Task: estimate the r²SCAN+rVV10 result for melt-quenched amorphous Lu<sub>17.2</sub>Ta<sub>11</sub>Hf<sub>6.2</sub>O<sub>65.6</sub> (remark: a learned potential made the glass).
Answer: density 8.715 g/cm³, Young modulus 110 GPa, mean cation coordination number 6.14, average nearest-neighbor bond length 2.135 Å and formation energy E<sub>f</sub> -3.52 eV atom⁻¹

Task: estimate the r²SCAN+rVV10 result for melt-quenched amorphous Si<sub>28.2</sub>Al<sub>12.1</sub>O<sub>29.8</sub>N<sub>29.8</sub> (remark: a learned potential made the glass).
Answer: density 2.882 g/cm³, Young modulus 171 GPa, mean cation coordination number 4.04, average nearest-neighbor bond length 1.736 Å and formation energy E<sub>f</sub> -2.02 eV atom⁻¹